compound; space group; system; theory; calculated band gap [eV]
TaPtSe₃Te; Cm, no. 8; biaxially strained by +2% in the (100) plane; HSE06+D3(BJ); 0.00
PdCuSn₆; R3̄, no. 148; fixed PdAuSn₆ cell; HSE06; 0.00